## wurtzite AlN, Ni-on-Al substitution, charge -1, 2 unpaired electrons, no free-carrier scattering, 1e20 defects/cm³
r²SCAN + T-matrix and Boltzmann transport results
remark: this method missed its lab check on dopants that give free carriers; leaves out scattering by the defect's spin or reorientation
mean phonon-defect scattering rate from the mass change alone (2 THz): 0.18 ns⁻¹
mean phonon-defect scattering rate from the mass change alone (3 THz): 1.1 ns⁻¹
mean phonon-defect scattering rate from the mass change alone (4 THz): 4.7 ns⁻¹
mean phonon-defect scattering rate from the mass change alone (6 THz): 70 ns⁻¹
mean phonon-defect scattering rate from the mass change alone (8 THz): 55 ns⁻¹
mean phonon-defect scattering rate from the mass change alone (12 THz): 44 ns⁻¹

## Si$_3$N$_4$/Al$_{0.25}$Ga$_{0.75}$N stack with interfaces on the polar Al$_{0.25}$Ga$_{0.75}$N faces, Si atom (bonded to 4 N at 1.71 to 1.81 Å; 1.8 Å from the defect's centre; 4.3 Å into the amorphous Si3N4 from the interface at the N face (000-1) of Al0.25Ga0.75N) at an N dangling bond (backed by two Si) (charge +1; 3.4 Å into the amorphous Si3N4 from the interface at the N face (000-1) of Al0.25Ga0.75N) in a stack
HSE06 ΔSCF results
remark: atoms' shifts narrowly missed their lab check; one small model of the interface; the defect has rebonded away from its first site; the frozen core made Si's shifts 12% too large in test molecules
core-level Si 2p binding-energy shift (relative to the mean line inside the amorphous Si3N4 without the defect): 0.67 eV

## amorphous gallium zinc oxide with an atomic Ga:Zn ratio of 1:2, Zn atom (bonded to 4 O at 1.92 to 2.06 Å), defect-free, quenched sample 6
LAK on r²SCAN geometries results
remark: such values missed their lab check; a learned potential made the glass
quadrupole coupling C_Q of ⁶⁷Zn: 18.9 MHz

## amorphous SiO2 with 4.1 OH per nm², band of the C-C stretch of CH2 bonded to C and Si (mixed with the C-C stretch of CH3 bonded to C; rock of CH3 bonded to C; one mode per cell) at the reacting site after the step O-H* + Si(nPr)(OMe)3 → O-Si(nPr)(OMe)2* + MeOH, 1.5 nm² cell
rev-vdW-DF2 results
remark: not checked against measurements; one small patch, and a learned potential made the glass; the product may have lower forms
infrared intensity (per cell, field normal to the surface): 4.5 km/mol

## V_O near the Al$_2$O$_3$/4H-SiC(0001) interface, 5.4 Å into the amorphous Al2O3 from interface 1, the Si face, (0001), of 4H-SiC against Al2O3, total charge +1, reaction: H in the O vacancy → the vacancy + H on a nearby anion
r2SCAN results
remark: one path at one site in one model; the products have a lower arrangement; only H's modes are counted; not checked against measurements
zero-point correction to the forward barrier (with hydrogen): -0.054 eV
zero-point correction to the forward barrier (with deuterium): -0.038 eV
zero-point correction to the reverse barrier (with hydrogen): -0.167 eV
zero-point correction to the reverse barrier (with deuterium): -0.118 eV
zero-point correction to the reaction energy (with hydrogen): 0.113 eV
zero-point correction to the reaction energy (with deuterium): 0.080 eV

## protolytic elimination of CH$_4$ from Ti(CH$_3$)Cl$_3$ + H$_2$O$_2$ to form Ti(OOH)Cl$_3$ in the gas phase
PBE0-D3(BJ)//ωB97X-D3(BJ) results
remark: the same calculation in ωB97M-V missed its lab check on transition metals' reaction enthalpies
reaction enthalpy at 298 K: -161.1 kJ/mol

## a-InGaZnO$_4$ obtained at a quenching rate of 3 K ps⁻¹, O atom (bonded to 1 In, 1 Ga and 2 Zn; 3.35 Å from the defect) at an O vacancy (charge 0; the missing O was bonded to 1 In, 1 Ga and 1 Zn; nearest metals Ga at 1.6 Å, Zn at 1.6 Å, In at 1.9 Å, Ga at 3.5 Å and Ga at 3.6 Å)
LAK on r²SCAN geometries results
remark: such values missed their lab check; a learned potential made the glass
quadrupole coupling C_Q of ¹⁷O: 2.39 MHz

## cleavage of SiH$_2$I$_2$* into SiHI$_2$* + H* on a TaSi$_2$(10-12) slab terminated by Si and pre-covered by 7.9 CH$_3$ per nm², 1.53 nm² cell
RPBE//rev-vdW-DF2 results
remark: the layer has a lower arrangement that the search missed; the surface itself rearranges; the saddle is mainly another motion than the bond's breaking
energy of the transition state relative to the gas-phase reactant: 1.74 eV